amorphous WO₃, OH coverage 4.1 nm⁻² (native WOx model), reaction [C4H12NSi]H* + MoCl5 → [C4H12NSi]MoCl4* + HCl at a full inhibitor layer of bis(dimethylamino)dimethylsilane (bound by SiMe2(NMe2)2 + 2 H* → SiC4H13N* + C2H7N; 2.0 per nm²), less one molecule per cell,, cell footprint 1.46 nm² | rev-vdW-DF2//r²SCAN+rVV10 (remark: not checked against measurements; one patch of a glass that a learned potential made) | reaction energy (from the separated reactants to the adsorbed products) 0.97 eV | reaction energy (from the separated reactants to the separated products) 1.51 eV
amorphous multicomponent oxide with In, Ga and Zn cations in a mole ratio of 1:2:1, O atom (bonded to 2 In and 2 Zn; 3.46 Å from the defect) at interstitial H (charge -1; as H on metal; nearest metals Zn at 1.5 Å, Ga at 2.1 Å, In at 3.3 Å, Zn at 3.4 Å and Ga at 3.5 Å) | r²SCAN (remark: such values missed their lab check; a learned potential made the glass; usually not the lowest form at this charge; includes a lasting rearrangement of the glass; the sign means little, as η is near 1) | quadrupole coupling C_Q of ¹⁷O 2.59 MHz | field-gradient asymmetry η 0.95
amorphous multicomponent oxide with In, Ga and Zn cations in a mole ratio of 3:1:2, 11 non-hydroxyl O atoms (those within 4 Å of the defect) at interstitial H (charge -1; as a hydroxyl; nearest metals Zn at 2.2 Å, In at 2.5 Å, In at 2.7 Å, Ga at 3.3 Å and Ga at 3.3 Å) | r²SCAN (remark: not checked against measurements; a learned potential made the glass; the structure isn't a minimum in HSE06; it may ionize in a larger cell; metals trap two of the electrons, and in HSE06 such forms are almost never as stable as charge +1; includes a lasting rearrangement of the glass; without the cell's charged background, about 0.2 eV higher per unit of positive charge) | mean initial-state O 1s binding-energy shift (relative to the same atoms without the defect) 0.27 eV
rutile TiO2 [P42/mnm], C on O's site | r²SCAN | distance from the C atom to its nearest neighbour, O (charge +6) 1.28 Å | displacement of the C atom from the lattice site (charge +6) 2.20 Å
amorphous SiO₂ surface bearing 4.1 OH groups per nm², reaction O-H* + Hf(NMe2)4 → O-Hf(NMe2)3* + HNMe2 (Hf(NMe2)4 = tetrakis(dimethylamido)hafnium) at a full inhibitor layer of (3-aminopropyl)triethoxysilane (bound by APTES + H* → SiC7H18NO2* + C2H6O; 1.4 per nm²), less one molecule per cell,, 1.45 nm² supercell, gas pressure 10 Pa | transition-state theory on ωB97M-V//r²SCAN+rVV10 (remark: not checked against measurements; from a constrained structure, not a true saddle; one patch of a glass that a learned potential made; the slab has a lower form; with estimated vibrations) | log10 of the reverse rate constant in s⁻¹ (250 °C) 1.6 | log10 of the reaction probability per collision (250 °C) 0.0
Ti at the Σ5 (210)[001] symmetric tilt grain boundary in fcc Ir, substituting for Ir, 1.21 solute atoms per nm² | r²SCAN + Landauer transport (remark: this method missed its lab check on pure metals' clean boundaries; may not be converged) | specific resistance added to the clean boundary's 0.085 fΩ m² | specific resistance 0.541 fΩ m² | mean electron reflection probability 52.6 % | Landauer conductance per area 0.9726 ×10¹⁵ S/m²
adlayer of atomic F on Al-terminated γ-TiAl(110), 1.37 nm² of surface per periodic cell | r²SCAN+rVV10//rev-vdW-DF2 (remark: not checked against measurements; the surface itself rearranges; at best metastable in rev-vdW-DF2; lies above a mixture of thinner and denser layers in rev-vdW-DF2; may be far too high, as forms that rebuild the surface were set aside; the slab's lower magnetic state isn't used) | mean formation energy per adsorbate (21.2 per nm², against F2(g)) -4.67 eV
bare monoclinic HfO2(-111), surface Hf atom (bonded to 6 O, and to S of the adsorbate; 1.3 Å below the adsorbate-free surface's top heavy atom) beside reacted EtSH (split into C2H5S (on Hf) and H (on O)), coverage 0.76 per nm² | PBEsol ΔSCF on r²SCAN+rVV10 geometries (remark: its lab check passed, but had no case like this; its calibration, in a metal, may not carry over; other products may be lower; less sure for a transition metal in a compound) | core-level Hf 4f7/2 binding energy (from the vacuum level of the adsorbate-free surface, calibrated to one measured line) 21.06 eV